DFT results

1. Cs2AlBS4 (space group P2/c): r2SCAN+rVV10 density 3.20 g/cm³, cohesive energy 4.25 eV/atom
2. lead thorium selenide (PbThSe) (space group P4/nmm, tetragonal): GGA-PBEsol phonon-limited resistivity at 300 K along the best direction 7.79 μΩ cm, ratio of the highest to the lowest resistivity by direction 16.83, phonon-limited resistivity at 77 K by Ziman's formula 2.28 μΩ cm, rise of the phonon-limited resistivity with temperature at 300 K 0.35 % per K, Drude lifetime of the electrons at 300 K 20.2 fs, plasma energy in PBEsol 4.63 eV
3. sodium titanium bromide (Na2TiBr6) (space group R-3, rhombohedral): HSE calculated band gap 2.65 eV
4. Lu2OBrCl5 (space group Cm, monoclinic): r2SCAN+D4 formation energy -2.27 eV per atom
5. Zr2BBr2 (space group R-3m): r2SCAN+rVV10, from the Fermi surface mean plasma frequency 3.58 eV
6. zirconium selenide (ZrSe2) (space group Fd-3m, cubic): r²SCAN magnetic moment 0.00 μB per atom
7. cadmium hafnium fluoride (CdHfF6) (space group R-3, rhombohedral): HSE calculated least direct gap 8.37 eV
8. SrZn2 (space group P6/mmm): r2SCAN, for the best-conducting or the mean polarisation energy of the lowest plasmon for the best-conducting or the mean polarisation 10.35 eV
9. Y-Pt-Cd compound YPt2Cd (space group Fm-3m, cubic): r²SCAN magnetic moment 0.00 μB per atom
10. In3ICl2 (space group C2/m, monoclinic): r2SCAN+rVV10 density-of-states mass of the electrons 0.33 mₑ, electron mass in the lightest direction 0.23 mₑ, electron mass in the heaviest direction 0.47 mₑ, electrons' distance to the next band at their edge 0.39 eV, density-of-states mass of the holes 0.84 mₑ, hole mass in the lightest direction 0.21 mₑ
11. Ge2PoI2 (space group R-3m, rhombohedral): HSE06+D3 formation energy -0.13 eV per atom
12. wolframite-type ScTaO4 (space group P2/c, monoclinic): GW (G0W0@r2SCAN) calculated band gap 6.36 eV
13. zinc niobium nitride (Zn7Nb2N8) (space group F-43m, cubic): GGA-PBEsol mean linear thermal expansion at 300 K in the full quasi-harmonic approximation by PBEsol 6.2 10⁻⁶/K, share of the other modes' expansion at 300 K that stiffening modes cancel, by PBEsol 6 %
14. calcium gallium iodide (Ca2Ga2I) (space group P63/mmc, hexagonal): r²SCAN volume 27.2 Å³ per atom
15. Hf-Pt-Zn compound HfPtZn (space group Cmcm, orthorhombic): GGA-PBEsol coherence length without defects 292 nm, product of λ and the phonons' mean square energy 90 meV², spread of the superconducting gap over the Fermi surface 93 %, London penetration depth without defects 58 nm, logarithmic mean energy of the phonons that couple 10.6 meV
16. barium calcium silicide (BaCaSi) (space group Pnma, orthorhombic): r²SCAN magnetic moment 0.00 μB per atom